Calculations on an O vacancy (charge +1; the missing O was bonded to 3 In; nearest metals In at 2.0 Å, In at 2.3 Å, In at 2.4 Å, Ga at 3.3 Å and Ga at 3.7 Å) in amorphous InGaZnO4 of low density (4.75 g/cm³) with HSE06 on r2SCAN geometries (remark: not checked against measurements; a learned potential made the glass; this form is never the stable one in HSE06) yield a standard deviation σ of the entire In, Ga and H hyperfine pattern in ESR of 427.3 mT, a standard deviation σ of the entire In, Ga and H hyperfine pattern in ESR after removing the nucleus with the largest contribution of 58.4 mT and a spin participation ratio (as a fraction of a cell of about 170 atoms) of 0.041.